Simulation summary

DFT (r2SCAN) run on beta-Si₃N₄ (P6₃/m, hexagonal), O–Si complex (O_N–Si_N), charge -2, on the N site with 3 Si at 1.73 to 1.74 Å (remark: such values missed their lab check) finished: N 1s BE shift vs. defect-free bulk in the initial-state approximation (single atom 4.0 Å from the defect centre, higher-valued of 2 environments at this distance) = -0.85 eV
DFT (r2SCAN) run on aluminum nitride (AlN), interstitial Al, charge -1 (remark: such values missed their lab check) finished: initial-state N 1s core-level binding energy shift relative to the pristine crystal for an atom 3.5 Å from the defect center = -0.78 eV, ΔEB(N 1s) relative to the perfect crystal (initial state, mean of 2 atoms 4.0 Å from the defect centre) = -0.72 eV, initial-state N 1s core-level binding energy shift relative to the pristine crystal for an atom 4.2 Å from the defect center = -0.83 eV